Computed values

At the DD-r²SCANH level, a substitutional Ga impurity at the In site (Ga(In)) in rock-salt InN (1-in-16 replacement) shows a calculated widest band gap in the vicinity of the Fermi level of 1.045 eV and a calculated energy separation between the highest filled and lowest empty states of 1.045 eV. In the lab, undoped InN (phase not stated) shows a band gap of 0.7 eV (typical value).

According to PET-MAD-S 1.6 (machine-learned potential), a substitutional F impurity at the N site (F(N)) (next to 3 Mo and 2 Zr) in hexagonal ZrMoN2 in P-6m2 (1-in-16 replacement) has a substitution energy of -2.8 eV.

According to r²SCAN+D3(BJ)-ATM+SOC, a neutral Ag vacancy in Sc4Au2AgGa in R-3m (32-atom cell) has a DOS within ~0.4 eV of EF of 0.765 states/eV per atom.

According to DFT-HSE06, a neutral Ag-on-Sc antisite in Sc3Ag4Ge2 in P31m (27-atom cell) has a DOS within ~0.4 eV of EF of 0.370 states/eV per atom.

According to r²SCAN+D3(BJ)-ATM, N substituting for O in Ca4Bi2O in I4/mmm (1 in 5) has a substitution energy of 4.4 eV.

At the rev-vdW-DF2 level, the (11-20) surface of HgSnBi2 in R-3m (4.4 Å film) shows a DOS within ~0.2 eV of EF of 0.178 states/eV per atom.

At the DFT-r2SCAN level, the (010) surface of Ag2HgSiSe3Te in Cm (8.3 Å film) shows an ionization potential (IP) of 5.9 eV.

According to WC, tetragonal ordered Mg0.5Zn0.5Ge0.5Si0.5As2 in I-4 has a ΔHf of -0.2 eV per atom.